{"compound": "(113) monoclinic LaBiSe3 surface", "space_group": "#11", "method": "r2SCAN+D4", "γ_surf [J m⁻²]": 0.45}
{"compound": "Fe4GaAs", "space_group": "P-62m", "method": "DFT-r2SCAN", "volumetric mass density [g cm⁻³]": 6.45, "atomization energy per atom [eV atom⁻¹]": 4.02, "DOS at the Fermi level [per eV per atom]": 0.406}